First-principles data

r²SCAN run on cubic SrTiO3 (Pm-3m) with La on 12.5% of the Sr sites (2.1×10²¹ cm⁻³), periodic array of neutral dopants, at the undoped r2SCAN lattice, no spin-orbit coupling (remark: not checked against measurements; forms that distort the whole host were lower) finished: mean energy of the La f level in the conduction band (above the valence band edge) = 4.96 eV, bottom of the La f level in the conduction band (above the valence band edge) = 4.59 eV, top of the La f level in the conduction band (above the valence band edge) = 5.09 eV, filling of the La f level in the conduction band = 0.0 %, share on La of the La f level in the conduction band = 78 %